Cd6S2SeTe3 (space group #8) ((001) biaxial strain, ε = -1%) was studied in Stillinger-Weber (force field), where its energy relative to the unstrained cell equals 1.591 meV/atom and its mean in-plane stress, positive in tension equals -0.864 GPa.